formula & system & functional & remark & ¹⁷O quadrupolar coupling constant C_Q [MHz] \\
\hline
amorphous-phase InGaZnO$_4$ & O atom (bonded to 2 In and 2 Zn; 2.82 Å from the defect) at an O vacancy (charge 0; the missing O was bonded to 1 In, 1 Ga and 2 Zn; nearest metals In at 1.7 Å, Zn at 1.9 Å, Zn at 2.1 Å, Ga at 2.6 Å and In at 3.3 Å) & HSE06 on r²SCAN geometries & such values missed their lab check; a learned potential made the glass & 3.90 \\